Simulation summary

At the r²SCAN+rVV10 level, Ac3AsS5Cl2 in Cc shows a theoretical lowest direct energy gap with spin–orbit effects of 2.76 eV.
At the DFT (r2SCAN) level, YMg3Ag2 in C2/m shows an ε_2 at 3 eV excluding the intraband (Drude) term of 5.9 and an ε_2 at 5 eV excluding the intraband (Drude) term of 3.0.